When AgIn$_{3}$P$_{2}$Te$_{2}$ (P$\bar{4}$m2) is calculated with r²SCAN, the mean electron effective mass is 0.05 electron masses.

When Zr3Pt4Sb4 (I-42m) is calculated with TASK, the mean electron effective mass is 0.47 electron masses.

We ran HSE06 on CuAgSbO3 (Pc) (on the lattice of CuAgBiO3) and found that its mean electron effective mass is 1.25 electron masses.

When CH$_{3}$N$_{3}$O$_{2}$S (P$\bar{1}$) is calculated with r2SCAN+D3(BJ), the mean electron effective mass is 4.60 electron masses.

We ran r²SCAN on Ba2Bi2O5 (P21/c) (at 4.5 GPa) and found that its mean electron effective mass is 0.55 electron masses.

When Cd$_{5}$Zn$_{2}$Se$_{2}$Te$_{5}$ (R3m) is calculated with PBEsol (remark: doubtful: the gap is so narrow that the bands may be inverted), the mean electron effective mass is 0.05 electron masses.

When AuAlSiSe$_{4}$ (I$\bar{4}$) is calculated with HSE06, the mean electron effective mass is 0.19 electron masses.

When CaZnSSe (P6$_{3}$mc) is calculated with vdW-DF-C09, the mean electron effective mass is 0.16 electron masses.